DFT results

formula	system	functional	Sc 4s share of the extra electron's orbital in the relaxed anion [%]	Sc 3d share of the extra electron's orbital in the relaxed anion [%]	share of the extra electron's orbital in the relaxed anion that lies outside the free atoms' occupied shells [%]	root-mean-square radius of the extra electron's orbital in the relaxed anion [Å]
gaseous Sc(OH)3	name: trihydroxoscandium	ωB97M-V//ωB97X-D3(BJ)	42	23	33	2.8